- In-Ga-Zn oxide (amorphous, 1:2:1 metal atomic ratio), O atom (bonded to 3 Ga and 1 Zn; 2.72 Å from the defect) at an O vacancy holding two H (charge 0; as two H on metals; the missing O was bonded to 2 Ga and 1 Zn; nearest metals Ga at 1.7 Å, Zn at 2.6 Å, Ga at 2.6 Å, Ga at 3.1 Å and Ga at 3.1 Å): HSE06 on r2SCAN geometries (remark: such values missed their lab check; a learned potential made the glass; includes a lasting rearrangement of the glass) C_Q(¹⁷O) 4.13 MHz
- amorphous In-Ga-O with In:Ga = 1:5, O atom (bonded to 1 In and 2 Ga; 3.04 Å from the defect) (the lower in coupling of 2 such) at an O vacancy holding one H (charge -1; as H on metal; the missing O was bonded to 1 In and 2 Ga; nearest metals Ga at 1.4 Å, Ga at 1.6 Å, In at 2.4 Å, Ga at 2.8 Å and Ga at 3.4 Å): LAK on r2SCAN geometries (remark: such values missed their lab check; a learned potential made the glass; metals trap two of the electrons, and in HSE06 such forms are almost never as stable as charge +1) C_Q(¹⁷O) 3.86 MHz
- amorphous In-Ga-O with In:Ga = 3:1, O atom (bonded to 3 In at 2.04 to 2.14 Å), defect-free, quenched sample 6: r2SCAN meta-GGA (remark: such values missed their lab check; a learned potential made the glass) C_Q(¹⁷O) 4.99 MHz, η (EFG) 0.47
- In-Ga-Zn oxide (amorphous, 2:3:1 metal atomic ratio), O atom (bonded to 2 In and 1 Zn at 1.97 to 2.11 Å), defect-free, quenched sample 7: r2SCAN meta-GGA (remark: such values missed their lab check; a learned potential made the glass) C_Q(¹⁷O) 3.71 MHz, η (EFG) 0.76
- amorphous Ga-Zn-O with Ga:Zn = 5:1, O atom (bonded to 2 Ga and 1 Zn at 1.83 to 2.11 Å), defect-free, quenched sample 3: HSE06 on r2SCAN geometries (remark: such values missed their lab check; a learned potential made the glass) C_Q(¹⁷O) 4.83 MHz
- amorphous Ga-Zn-O with Ga:Zn = 2:1, O atom (bonded to 2 Ga and 2 Zn; 3.57 Å from the defect) at an O vacancy (charge +2; the missing O was bonded to 2 Ga and 2 Zn; nearest metals Ga at 2.1 Å, Ga at 2.3 Å, Zn at 2.4 Å, Zn at 2.7 Å and Ga at 3.6 Å): r2SCAN meta-GGA (remark: such values missed their lab check; a learned potential made the glass) C_Q(¹⁷O) -2.73 MHz, η (EFG) 0.48
- amorphous In-Ga-O with In:Ga = 1:1, O atom (bonded to 1 In and 2 Ga at 1.83 to 2.24 Å) (the lower in coupling of 2 such), defect-free, quenched sample 7: r2SCAN meta-GGA (remark: such values missed their lab check; a learned potential made the glass) C_Q(¹⁷O) 3.72 MHz, η (EFG) 0.57
- amorphous In-Zn oxide (In:Zn = 2:1), O atom (bonded to 4 In; 3.50 Å from the defect) at interstitial H (charge -1; as H on metal; nearest metals In at 1.9 Å, In at 2.0 Å, Zn at 2.5 Å, Zn at 2.8 Å and In at 3.0 Å): HSE06 on r2SCAN geometries (remark: such values missed their lab check; a learned potential made the glass; usually not the lowest form at this charge) C_Q(¹⁷O) 1.39 MHz
- amorphous In-Ga-Zn oxide (In:Ga:Zn = 4:1:1), O atom (bonded to 4 In at 2.13 to 2.40 Å), defect-free, quenched sample 6: r2SCAN meta-GGA (remark: such values missed their lab check; a learned potential made the glass) C_Q(¹⁷O) -1.71 MHz, η (EFG) 0.84
- amorphous In-Zn-O with In:Zn = 1:5, O atom (bonded to 1 In and 3 Zn; 3.64 Å from the defect) at interstitial H (charge -1; as a hydroxyl; nearest metals Zn at 2.4 Å, Zn at 2.5 Å, Zn at 2.7 Å, Zn at 2.8 Å and In at 2.8 Å): r2SCAN meta-GGA (remark: such values missed their lab check; a learned potential made the glass; it may ionize in a larger cell; metals trap two of the electrons, and in HSE06 such forms are almost never as stable as charge +1; includes a lasting rearrangement of the glass) C_Q(¹⁷O) 3.41 MHz, η (EFG) 0.73
- amorphous form of Ga2O3, O atom (bonded to 3 Ga; 3.93 Å from the defect) at an O vacancy holding two H (charge +2; as one H on metal and a hydroxyl; the missing O was bonded to 3 Ga; nearest metals Ga at 1.7 Å, Ga at 2.1 Å, Ga at 2.9 Å, Ga at 3.3 Å and Ga at 3.4 Å): LAK on r2SCAN geometries (remark: such values missed their lab check; a learned potential made the glass) C_Q(¹⁷O) 5.52 MHz
- amorphous In-Ga-Zn oxide (In:Ga:Zn = 2:1:2), O atom (bonded to 2 In and 1 Zn; 3.59 Å from the defect) at interstitial H (charge -1; as H on metal; nearest metals Zn at 1.7 Å, Zn at 1.8 Å, In at 3.0 Å, Ga at 3.0 Å and In at 3.2 Å): LAK on r2SCAN geometries (remark: such values missed their lab check; a learned potential made the glass; usually not the lowest form at this charge) C_Q(¹⁷O) 5.38 MHz
- amorphous In-Ga-O with In:Ga = 2:1, O atom (bonded to 3 In and 1 Ga; 2.82 Å from the defect) at interstitial H (charge -1; as H on metal; nearest metals In at 1.9 Å, In at 1.9 Å, Ga at 2.6 Å, In at 3.2 Å and Ga at 3.3 Å): HSE06 on r2SCAN geometries (remark: such values missed their lab check; a learned potential made the glass; usually not the lowest form at this charge; includes a lasting rearrangement of the glass) C_Q(¹⁷O) 3.13 MHz
- In-Ga-Zn oxide (amorphous, 3:2:1 metal atomic ratio), O atom (bonded to 1 Ga and 2 Zn; 2.97 Å from the defect) at an O vacancy (charge 0; the missing O was bonded to 1 Ga and 3 Zn; nearest metals Zn at 1.6 Å, Ga at 1.7 Å, Zn at 2.3 Å, Zn at 2.5 Å and In at 3.2 Å): r2SCAN meta-GGA (remark: such values missed their lab check; a learned potential made the glass) C_Q(¹⁷O) 4.60 MHz, η (EFG) 0.71
- amorphous In-Zn-O with In:Zn = 1:2, O atom (bonded to 4 Zn; 3.60 Å from the defect) at interstitial H (charge -1; as a hydroxyl; nearest metals In at 2.4 Å, Zn at 2.5 Å, Zn at 2.5 Å, In at 2.6 Å and Zn at 3.4 Å): LAK on r2SCAN geometries (remark: such values missed their lab check; a learned potential made the glass; it may ionize in a larger cell; metals trap two of the electrons, and in HSE06 such forms are almost never as stable as charge +1) C_Q(¹⁷O) 2.49 MHz
- In-Ga-Zn oxide (amorphous, 1:4:1 metal atomic ratio), O atom (bonded to 2 In, 1 Ga and 1 Zn; 3.52 Å from the defect) at an O vacancy (charge +2; the missing O was bonded to 3 Ga; nearest metals Ga at 2.4 Å, Ga at 2.8 Å, Ga at 2.9 Å, Ga at 3.2 Å and Ga at 3.3 Å): HSE06 on r2SCAN geometries (remark: such values missed their lab check; a learned potential made the glass; includes a lasting rearrangement of the glass) C_Q(¹⁷O) 2.72 MHz